## NH2/NH-terminated amorphous Si3N4 (4.3 NH2/nm², 4.3 NH/nm²), reaction CHO2* + H* → HCOOH at a full inhibitor layer of HCOOH (bound by HCOOH + NH2* → CHO2* + NH3; 4.3 per nm²), surface cell area 1.16 nm²
ωB97M-V//r²SCAN+rVV10 results
remark: r2SCAN+rVV10 missed its lab check on layers' densities and losses; its edge-sharing tetrahedra may be unusually reactive; one patch of a glass that a learned potential made; the slab has a lower form
reaction energy after desorption of the gaseous product: 4.98 eV

## reaction Ru(chd)* → Ru* + chd* on Ru(10-11), chd: 1,3-cyclohexadiene
RPBE//rev-vdW-DF2 results
remark: this method puts whole depositions too far uphill
reaction energy relative to isolated adsorbed species, without coadsorbate interactions: 0.17 eV

## the reaction Al(CH3)3Cl* → Al(CH3)3* + Cl* on Al-terminated Al3Ta(110)
r²SCAN+rVV10//rev-vdW-DF2 results
remark: this method puts whole depositions too far uphill
reaction energy relative to isolated adsorbed species, without coadsorbate interactions: -0.55 eV

## amorphous Al2O3 surface with an OH density of 7.2 nm⁻², reaction O-H* + SiMe2(C2H4CF3)(NMe2) → O-SiMe2(C2H4CF3)* + HNMe2 (SiMe2(C2H4CF3)(NMe2) = (dimethylamino)dimethyl(3,3,3-trifluoropropyl)silane), surface cell area 1.11 nm²
rev-vdW-DF2//r²SCAN+rVV10 results
remark: not checked against measurements; one patch of a glass that a learned potential made; the slab has a lower form
reaction energy including product desorption, relative to the separated reactants: -1.09 eV

## elementary step SiBrCH3* → CH3* + SiBr* over the Si termination of hexagonal MoSi2(10-11)
r²SCAN+rVV10//rev-vdW-DF2 results
remark: not checked against measurements
reaction energy relative to isolated adsorbed species, without coadsorbate interactions: -0.25 eV

## the reaction SiF2I* → SiFI* + F* on Si-terminated NiSi2(111)
optB88-vdW//rev-vdW-DF2 results
remark: not checked against measurements
reaction energy relative to isolated adsorbed species, without coadsorbate interactions: 0.16 eV

## CCHC* → CHC* + C* on Co(0001)
optB88-vdW//rev-vdW-DF2 results
remark: not checked against measurements
reaction energy relative to isolated adsorbed species, without coadsorbate interactions: 0.13 eV

## reaction Mo(cyclo[CCHCHCHCH])(Cp)* → Mo(Cp)* + cyclo[CCHCHCHCH]* on Mo(321)
optB88-vdW//rev-vdW-DF2 results
remark: this method puts whole depositions too far uphill
reaction energy relative to isolated adsorbed species, without coadsorbate interactions: -0.06 eV

## SiF2I* → SiF2* + I* on the Si-terminated C54-TiSi2(111) surface
r²SCAN+rVV10//rev-vdW-DF2 results
remark: not checked against measurements
reaction energy relative to isolated adsorbed species, without coadsorbate interactions: -0.09 eV

## amorphous HfO2 with 6.7 OH per nm², reaction benzotriazole → C6H4N3* + H* (by N-H scission), 1.19 nm² cell
optB88-vdW//r²SCAN+rVV10 results
remark: not checked against measurements; one patch of a glass that a learned potential made
ΔE_rxn (separated reactants → adsorbed products): -1.50 eV

## otherwise bare Ge(001)-(2×1) strained −1.5% in plane, reaction SiH2* → SiH* + H* (decomposition of an adsorbed fragment; the group's H moves to a surface Ge atom that is two bonds from its site) bridging the two atoms of one dimer (Ge and Ge), 2.48 nm² supercell
HSE06-D3(BJ)//r²SCAN+rVV10 results
remark: not checked against measurements
ΔE_rxn: 0.33 eV

## decomposition of adsorbed SiCl3OC(CH3)(CHC(CH3)(O)) to adsorbed acetylacetonate and adsorbed SiCl3 on the silicon-terminated (111) surface of CoSi2, acac: acetylacetonate
optB88-vdW//rev-vdW-DF2 results
remark: not checked against measurements; a lower, chelated state may have been missed
reaction energy relative to isolated adsorbed species, without coadsorbate interactions: -0.40 eV

## porous OSG (SiCOH) with CH3/Si = 2/3 (Si27C18O45H54 cell), reaction Si-CH3 + HF → Si-F + CH4 of one molecule with one Si-CH3 bond, at one 1.84 Å bond picked for a low transition state, with the attacked Si bonded to O at 1.62, O at 1.62, O at 1.63 and C at 1.84 Å, and the leaving C to H at 1.09, H at 1.09, H at 1.10 and Si at 1.84 Å at angles of 110°, 111° and 111° to the bond
rev-vdW-DF2 on r²SCAN+rVV10 geometries results
remark: the same calculation in r2SCAN+rVV10 missed its lab check on reaction energies; the glass is a bond-switching model
overall reaction energy from the separated molecule and glass to the reacted glass and gaseous by-product (negative if exothermic): -1.48 eV

## the reaction SiH2F2* → SiHF2* + H* on W(110)
rev-vdW-DF2 results
remark: not checked against measurements
reaction energy relative to isolated adsorbed species, without coadsorbate interactions: -0.17 eV

## IrH(PF3)3* fragmentation step giving IrH(PF3)2* + PF3* on an Ir(111) slab
RPBE//rev-vdW-DF2 results
remark: this method puts whole depositions too far uphill
reaction energy relative to isolated adsorbed species, without coadsorbate interactions: -0.84 eV

## amorphous Zn2SiO4 network, reaction Zn-O + H2O → Zn-OH + H-O of one molecule with one Zn-O bond, single site chosen for low TS energy, bond length: 1.88 Å, attacked Zn coordination: 5 O, leaving O coordination: 1 Si + 1 Zn, bond angle at that O: 145°
rev-vdW-DF2 on r²SCAN+rVV10 geometries results
remark: the same calculation in r2SCAN+rVV10 missed its lab check on reaction energies; a learned potential made the glass; other bonds change too; the search is unsure in glasses with a metal; the molecule falls apart with no barrier; includes a lasting rearrangement of the glass; includes a settling of the glass itself
overall reaction energy from the free gas molecule and guest-free glass to the product (negative if downhill): -1.20 eV

## breakdown of CH2NH2 already adsorbed on Ni/Si-terminated NiSi(111) into CH2* and NH2*
rev-vdW-DF2 results
remark: not checked against measurements
reaction energy relative to isolated adsorbed species, without coadsorbate interactions: -0.67 eV

## the reaction AlClI2* → AlClI* + I* on Al/Ir-terminated IrAl(110)
r²SCAN+rVV10//rev-vdW-DF2 results
remark: this method puts whole depositions too far uphill
reaction energy relative to isolated adsorbed species, without coadsorbate interactions: -0.06 eV

## bare (100) face of TiN, reaction RuO4 → RuO3* + O* at a full inhibitor layer of acetylacetone (enol) (bound by Hacac → C5H7O2* + ½ H2; 3.4 per nm²), surface cell area 1.78 nm²
rev-vdW-DF2//r²SCAN+rVV10 results
remark: not checked against measurements
ΔE_rxn (separated reactants → adsorbed products): -2.24 eV

## methylated amorphous SiO2 with 2.8 Si-CH3/nm² and 1.4 OH/nm² (model of SiOCH), reaction BuCCH → C6H9* + H* (by C-H scission, opening one of the surface's Si-O bonds; BuCCH = 1-hexyne), surface cell area 1.45 nm²
rev-vdW-DF2//r²SCAN+rVV10 results
remark: not checked against measurements; one patch of a glass that a learned potential made; the slab may have a lower form
ΔE_rxn (separated reactants → adsorbed products, surface annealed): -0.37 eV

## Cu2O(100) with 5.6 bridging OH per nm² (a model of copper's native oxide), carrying the product of Mo(CO)6 → Mo(CO)5* + CO, reaction Mo(CO)5* + H2 → Mo(CO)4(H2)* + CO, surface cell area 1.43 nm²
r²SCAN+rVV10 results
remark: not checked against measurements
ΔE_rxn (separated reactants → adsorbed products): 0.73 eV
reaction energy including product desorption, relative to the separated reactants: 1.11 eV
gaseous product desorption energy: 0.38 eV

## splitting of chemisorbed AlH2F into adsorbed AlHF and a hydrogen adatom on Al-terminated RuAl(100)
RPBE//rev-vdW-DF2 results
remark: this method puts whole depositions too far uphill
reaction energy relative to isolated adsorbed species, without coadsorbate interactions: 0.46 eV

## reaction Al(EtCp)Cl2* → Al(EtCp)Cl* + Cl* on Al/Co-terminated CoAl(110)
r²SCAN+rVV10//rev-vdW-DF2 results
remark: this method puts whole depositions too far uphill; the slab's lower magnetic state isn't used
reaction energy relative to isolated adsorbed species, without coadsorbate interactions: -0.18 eV

## amorphous SiCN:H dielectric whose H atomic fraction is 39% (represented by Si36N22C28H54), reaction Si-C + CH3OH → Si-OCH3 + H-C of one molecule with one Si-C bond, one representative site, d(Si–C) = 1.87 Å, attacked Si bound to 1 N + 3 C, leaving C to 2 H + 2 Si, ∠Si–C–X = 105°, 113°, 117°
r²SCAN on r²SCAN+rVV10 geometries results
remark: the same calculation in r2SCAN+rVV10 missed its lab check on reaction energies; the glass is a bond-switching model
overall reaction energy from the free gas molecule and guest-free glass to the product (negative if downhill): 0.56 eV

## Al(CH3)3* + TiCl4* -> Al(CH3)3Cl* + TiCl3* on γ-TiAl(110) with Al termination
r²SCAN+rVV10//rev-vdW-DF2 results
remark: this method puts whole depositions too far uphill; the energy of spin polarization is rev-vdW-DF2's; the slab's lower magnetic state isn't used
reaction energy relative to isolated adsorbed species, without coadsorbate interactions: 0.87 eV

## the reaction Ru(tmm)* → Ru(CH2C(CH)CH2)* + H* on Ru/Si-terminated CsCl-type RuSi(110), tmm: trimethylenemethane
RPBE//rev-vdW-DF2 results
remark: this method puts whole depositions too far uphill
reaction energy relative to isolated adsorbed species, without coadsorbate interactions: 0.39 eV

## a-Si:H (10% H, H12Si108 cell), reaction Si-Si + H2O → Si-OH + H-Si of one molecule with one Si-Si bond, minimum from a search over such bonds
PBE0-D3(BJ) on r²SCAN+rVV10 geometries results
remark: the same calculation in r2SCAN+rVV10 missed its lab check on reaction energies; a learned potential made the glass; some cells of the glass have a lower form; includes a settling of the glass itself
overall reaction energy from the free gas molecule and guest-free glass to the product (negative if downhill): -1.89 eV

## amorphous La2O3 network, reaction La-O + HF → La-F + H-O of one molecule with one La-O bond, for one 2.36 Å La–O bond chosen for its low-energy transition state, attacked La coordinated by 6 O, leaving O by 3 La, La–O–La angles 106° and 106° to that bond
PBE0-D3(BJ) on r²SCAN+rVV10 geometries results
remark: the same calculation in r2SCAN+rVV10 missed its lab check on reaction energies; a learned potential made the glass; other bonds change too; the search is unsure in glasses with a metal; the molecule falls apart with no barrier; the attacked bond doesn't fully break
overall reaction energy from the free gas molecule and guest-free glass to the product (negative if downhill): -2.44 eV

## splitting of chemisorbed CH2NCH2 into adsorbed CH2NCH and a hydrogen adatom on Si-terminated WSi2(112) with the tetragonal structure
rev-vdW-DF2 results
remark: not checked against measurements
reaction energy relative to isolated adsorbed species, without coadsorbate interactions: 0.28 eV

## the reaction CH3C(C)C* → CH2C(C)C* + H* on Ni(111)
rev-vdW-DF2 results
remark: not checked against measurements
reaction energy relative to isolated adsorbed species, without coadsorbate interactions: 0.69 eV

## surface reaction HCOO_ads → CO2_ads + H_ads on single-crystal Cu(111)
r²SCAN+rVV10//rev-vdW-DF2 results
remark: not checked against measurements
reaction energy relative to isolated adsorbed species, without coadsorbate interactions: 0.37 eV

## BF(a) + H(a) → HF(a) + B(a) on Rh(211)
optB88-vdW//rev-vdW-DF2 results
remark: not checked against measurements
reaction energy relative to isolated adsorbed species, without coadsorbate interactions: 1.51 eV